| crystal | functional | remark | log10 of the high-pressure rate constant in s⁻¹ (200 °C) | log10 of the high-pressure rate constant in s⁻¹ (300 °C) | log10 of the high-pressure rate constant in s⁻¹ (400 °C) |
|---|---|---|---|---|---|
| gas-phase reaction SbH2Me → SbH + CH4 | transition-state theory on CCSD(T)//PBE0-D3(BJ) | not checked against measurements; the products need a change of spin | -7.1 | -3.5 | -0.9 |